According to detailed balance with unit sticking on optB88-vdW//rev-vdW-DF2, MoOCl$_{3}$ adspecies on the Si termination of Mo$_{5}$Si$_{3}$(110) (remark: the same calculation in rev-vdW-DF2 missed its lab check on binding energies; a bond is so stretched that an adsorbate may be little more than its pieces) has a log10 k$_{des}$ (s⁻¹) at 200 °C of -15.0, a log10 k$_{des}$ (s⁻¹) at 300 °C of -9.0 and a log10 k$_{des}$ (s⁻¹) at 400 °C of -4.8.

According to detailed balance with unit sticking on RPBE//rev-vdW-DF2, RuO2 adsorbed on Ru/Si-terminated CsCl-type RuSi(110) (remark: the same calculation in rev-vdW-DF2 missed its lab check on binding energies; the surface itself rearranges) has a log10 k$_{des}$ (s⁻¹) at 200 °C of -19.3, a log10 k$_{des}$ (s⁻¹) at 300 °C of -12.8 and a log10 k$_{des}$ (s⁻¹) at 400 °C of -8.2.

According to detailed balance with unit sticking on r2SCAN+rVV10//rev-vdW-DF2, adsorbed SiBr$_{3}$CH$_{3}$ on the Si termination of C49-TiSi$_{2}$(021) (indexed with a < c < b) (remark: the same calculation in rev-vdW-DF2 missed its lab check on binding energies) has a log10 k$_{des}$ (s⁻¹) at 200 °C of 12.6, a log10 k$_{des}$ (s⁻¹) at 300 °C of 13.3 and a log10 k$_{des}$ (s⁻¹) at 400 °C of 13.7.

At the detailed balance with unit sticking on r2SCAN+rVV10//rev-vdW-DF2 level, RuOF$_{2}$ on Ru(0001) (remark: the same calculation in rev-vdW-DF2 missed its lab check on binding energies; may be bound too weakly, as this method favours another spin; some starts fell apart, so it may be short-lived) shows a log10 k$_{des}$ (s⁻¹) at 200 °C of -30.9, a log10 k$_{des}$ (s⁻¹) at 300 °C of -22.4 and a log10 k$_{des}$ (s⁻¹) at 400 °C of -16.5.

According to detailed balance with unit sticking on rev-vdW-DF2, Al/Ir-terminated IrAl(110) with adsorbed Al(CH$_{3}$)F$_{2}$ (remark: this method missed its lab check on binding energies) has a log10 k$_{des}$ (s⁻¹) at 200 °C of -3.1, a log10 k$_{des}$ (s⁻¹) at 300 °C of 0.5 and a log10 k$_{des}$ (s⁻¹) at 400 °C of 3.0.

At the detailed balance with unit sticking on optB88-vdW//rev-vdW-DF2 level, SiH$_{3}$F adsorbed on the Si-terminated (10$\bar{1}$1) surface of hexagonal MoSi$_{2}$ (remark: the same calculation in rev-vdW-DF2 missed its lab check on binding energies) shows a log10 k$_{des}$ (s⁻¹) at 200 °C of 11.9, a log10 k$_{des}$ (s⁻¹) at 300 °C of 12.2 and a log10 k$_{des}$ (s⁻¹) at 400 °C of 12.5.

At the detailed balance with unit sticking on optB88-vdW//rev-vdW-DF2 level, RuH$_{2}$(PF$_{3}$)$_{4}$ adspecies on the Al termination of RuAl(100) (remark: the same calculation in rev-vdW-DF2 missed its lab check on binding energies; some starts fell apart, so it may be short-lived) shows a log10 k$_{des}$ (s⁻¹) at 200 °C of 9.5, a log10 k$_{des}$ (s⁻¹) at 300 °C of 10.9 and a log10 k$_{des}$ (s⁻¹) at 400 °C of 11.9.

According to detailed balance with unit sticking on RPBE//rev-vdW-DF2, C$_{2}$H$_{2}$(ads) on Al-terminated CuAl$_{2}$(001), θ phase (remark: the same calculation in rev-vdW-DF2 missed its lab check on binding energies) has a log10 k$_{des}$ (s⁻¹) at 200 °C of -1.2, a log10 k$_{des}$ (s⁻¹) at 300 °C of 1.9 and a log10 k$_{des}$ (s⁻¹) at 400 °C of 4.1.

According to detailed balance with unit sticking on rev-vdW-DF2, Al(C$_{2}$H$_{5}$)$_{2}$F adspecies on the Al termination of Al$_{3}$Ti(110) (remark: this method missed its lab check on binding energies; some starts fell apart, so it may be short-lived) has a log10 k$_{des}$ (s⁻¹) at 200 °C of 3.8, a log10 k$_{des}$ (s⁻¹) at 300 °C of 6.2 and a log10 k$_{des}$ (s⁻¹) at 400 °C of 7.9.

According to detailed balance with unit sticking on r2SCAN+rVV10//rev-vdW-DF2, AlH$_{2}$I on Cu(111) (remark: the same calculation in rev-vdW-DF2 missed its lab check on binding energies) has a log10 k$_{des}$ (s⁻¹) at 200 °C of -8.9, a log10 k$_{des}$ (s⁻¹) at 300 °C of -4.5 and a log10 k$_{des}$ (s⁻¹) at 400 °C of -1.5.

According to detailed balance with unit sticking on optB88-vdW//rev-vdW-DF2, SiHCl$_{3}$ on δ-Ni$_{2}$Si(100), Ni-terminated, in the b < a < c axis setting (remark: the same calculation in rev-vdW-DF2 missed its lab check on binding energies; some starts fell apart, so it may be short-lived) has a log10 k$_{des}$ (s⁻¹) at 200 °C of 0.9, a log10 k$_{des}$ (s⁻¹) at 300 °C of 3.6 and a log10 k$_{des}$ (s⁻¹) at 400 °C of 5.4.

At the detailed balance with unit sticking on RPBE//rev-vdW-DF2 level, C2H4 adsorbed on Co/Si-terminated CoSi2(110) (remark: the same calculation in rev-vdW-DF2 missed its lab check on binding energies) shows a log10 k$_{des}$ (s⁻¹) at 200 °C of 8.7, a log10 k$_{des}$ (s⁻¹) at 300 °C of 10.1 and a log10 k$_{des}$ (s⁻¹) at 400 °C of 11.1.

According to detailed balance with unit sticking on RPBE//rev-vdW-DF2, single-atom Cl adsorbate on the mixed Ni+Si termination of NiSi(111) (remark: the same calculation in rev-vdW-DF2 missed its lab check on binding energies) has a log10 k$_{des}$ (s⁻¹) at 200 °C of -22.1, a log10 k$_{des}$ (s⁻¹) at 300 °C of -15.8 and a log10 k$_{des}$ (s⁻¹) at 400 °C of -11.4.

At the detailed balance with unit sticking on RPBE//rev-vdW-DF2 level, Si$_{2}$H$_{6}$ on W(110) (remark: the same calculation in rev-vdW-DF2 missed its lab check on binding energies; an adsorbate has partly split) shows a log10 k$_{des}$ (s⁻¹) at 200 °C of -21.9, a log10 k$_{des}$ (s⁻¹) at 300 °C of -15.0 and a log10 k$_{des}$ (s⁻¹) at 400 °C of -10.1.

According to detailed balance with unit sticking on r2SCAN+rVV10//rev-vdW-DF2, CH4 adsorbed on Rh(111) (remark: the same calculation in rev-vdW-DF2 missed its lab check on binding energies; the slab's lower magnetic state isn't used) has a log10 k$_{des}$ (s⁻¹) at 200 °C of 10.6, a log10 k$_{des}$ (s⁻¹) at 300 °C of 10.8 and a log10 k$_{des}$ (s⁻¹) at 400 °C of 10.9.

At the detailed balance with unit sticking on optB88-vdW//rev-vdW-DF2 level, cyclo[CH(CH2CH3)CH2CH2CH2CH2] adsorbed on Ir(111) (remark: the same calculation in rev-vdW-DF2 missed its lab check on binding energies) shows a log10 k$_{des}$ (s⁻¹) at 200 °C of 6.6, a log10 k$_{des}$ (s⁻¹) at 300 °C of 8.4 and a log10 k$_{des}$ (s⁻¹) at 400 °C of 9.7.

According to detailed balance with unit sticking on rev-vdW-DF2, SiH3N(C(CH3)(NCH3))(CH3) adsorbed on Si-terminated MnP-type RhSi(011) (axes b < a < c) (remark: this method missed its lab check on binding energies; some starts fell apart, so it may be short-lived) has a log10 k$_{des}$ (s⁻¹) at 200 °C of 1.9, a log10 k$_{des}$ (s⁻¹) at 300 °C of 4.9 and a log10 k$_{des}$ (s⁻¹) at 400 °C of 6.9.

At the detailed balance with unit sticking on optB88-vdW//rev-vdW-DF2 level, CH$_{2}$CCHCCH on Mo(111) (remark: the same calculation in rev-vdW-DF2 missed its lab check on binding energies) shows a log10 k$_{des}$ (s⁻¹) at 200 °C of -32.7, a log10 k$_{des}$ (s⁻¹) at 300 °C of -23.4 and a log10 k$_{des}$ (s⁻¹) at 400 °C of -17.0.

At the detailed balance with unit sticking on optB88-vdW//rev-vdW-DF2 level, TaCl$_{3}$ adsorbed on the nitrogen-terminated (10$\bar{1}$1) face of epsilon-phase TaN (remark: the same calculation in rev-vdW-DF2 missed its lab check on binding energies) shows a log10 k$_{des}$ (s⁻¹) at 200 °C of -42.5, a log10 k$_{des}$ (s⁻¹) at 300 °C of -32.1 and a log10 k$_{des}$ (s⁻¹) at 400 °C of -24.8.

According to detailed balance with unit sticking on RPBE//rev-vdW-DF2, AlH2Br adsorbed on Al-terminated γ-TiAl(110) (remark: the same calculation in rev-vdW-DF2 missed its lab check on binding energies; a bond is so stretched that an adsorbate may be little more than its pieces) has a log10 k$_{des}$ (s⁻¹) at 200 °C of 0.9, a log10 k$_{des}$ (s⁻¹) at 300 °C of 3.7 and a log10 k$_{des}$ (s⁻¹) at 400 °C of 5.7.

At the detailed balance with unit sticking on r2SCAN+rVV10//rev-vdW-DF2 level, N(CH$_{3}$)$_{3}$ on Pt(111) (remark: the same calculation in rev-vdW-DF2 missed its lab check on binding energies) shows a log10 k$_{des}$ (s⁻¹) at 200 °C of -0.2, a log10 k$_{des}$ (s⁻¹) at 300 °C of 2.8 and a log10 k$_{des}$ (s⁻¹) at 400 °C of 4.8.

According to detailed balance with unit sticking on r2SCAN+rVV10//rev-vdW-DF2, H$_{2}$* on Si-terminated t-WSi$_{2}$(112) (remark: the same calculation in rev-vdW-DF2 missed its lab check on binding energies) has a log10 k$_{des}$ (s⁻¹) at 200 °C of 11.4, a log10 k$_{des}$ (s⁻¹) at 300 °C of 11.3 and a log10 k$_{des}$ (s⁻¹) at 400 °C of 11.2.

According to detailed balance with unit sticking on rev-vdW-DF2, Co(EtCp)2 adsorbed on Co(0001) (remark: this method missed its lab check on binding energies) has a log10 k$_{des}$ (s⁻¹) at 200 °C of 0.3, a log10 k$_{des}$ (s⁻¹) at 300 °C of 3.6 and a log10 k$_{des}$ (s⁻¹) at 400 °C of 5.9.

According to detailed balance with unit sticking on rev-vdW-DF2, Si$_{2}$H$_{6}$(ads) on HfSi(210) (Si-term., b < c < a) (remark: this method missed its lab check on binding energies) has a log10 k$_{des}$ (s⁻¹) at 200 °C of -0.2, a log10 k$_{des}$ (s⁻¹) at 300 °C of 2.8 and a log10 k$_{des}$ (s⁻¹) at 400 °C of 5.0.